First-principles data

- MnRhCl6 (C2): PBEsol+DMFT calculated band gap 0.68 eV
- orthorhombic Sc$_6$HfZr (#25): HSE calculated band gap 0.00 eV
- cubic CsRbNbVN$_4$ (#216): GGA-PBEsol calculated band gap 1.04 eV
- Sc2Rh4ZnAgB (I4mm): HISS calculated band gap 0.00 eV
- tetragonal Sc$_5$Pt$_4$Sn (#123), (110) slab, film 9.2 angstroms in thickness: LDA calculated band gap 0.00 eV
- tetragonal Ba$_4$SrCa$_3$Bi$_4$ (#121): r²SCAN calculated band gap 0.00 eV
- Zr6BiSb2O6 (Fmmm): GGA-PBEsol (remark: doubtful: it relaxed to a cell whose proportions differ from the given one's by over 8%) calculated band gap 0.00 eV
- Nb4V2Mo3 (P-3m1), (0001) surface, 16.3 Å film: HSE calculated band gap 0.00 eV